DFT-PBEsol run on α-cristobalite SiO2(101) slab bearing 4.9 single silanols (≡Si-OH) per square nanometer of surface, band of the O-H stretch of OH bonded to Hf and Si (one mode per cell) at the reacting site after the step O-HfCl2(OH)* + H2O → O-HfCl(OH)2* + HCl (earlier: HfCl4 binds at O-H and loses Cl as HCl, then H2O replaces the grafted group's Cl with OH, releasing HCl), slab model with a cell area of 1.6 nm² (remark: such values missed their lab check in r2SCAN+rVV10; the product may have lower forms) finished: harmonic wavenumber = 3590 cm-1